First-principles data

compound & system & method & remark & result \\
\hline
OH-terminated α-cristobalite SiO2(101) with 4.9 single Si-OH groups per nm² & band of the bend of OH bonded to Hf (2 modes per cell) at the reacting site before the step Hf-O-H* + SiH3(NiPr2) → Hf-O-SiH3* + HNiPr2 (earlier: HfCl4 binds at O-H and loses Cl as HCl, then H2O replaces the grafted group's Cl with OH, releasing HCl (three times)), 1.6 nm² per periodic cell & r2SCAN+rVV10 & not checked against measurements; less sure, as it couples to atoms that were held & integrated IR absorption intensity per cell, polarised along the surface normal 7.5 km/mol \\
Si (001) (2×1 phase, H-capped elsewhere) & band of the wag of GeH2 bonded to two Si (mixed with the twist of GeH2 bonded to two Si; one mode per cell) at the reacting site before the step Cl* + H* → HCl(g) (with one atom from each of two neighbouring top atoms that aren't dimerised (SiH-Cl and GeH-H); each site atom also has an outer H), 2.4 nm² per periodic cell & PBEsol & not checked against measurements; rough, from few k-points & infrared band strength per cell, summed over the two in-plane axes 420 km/mol \\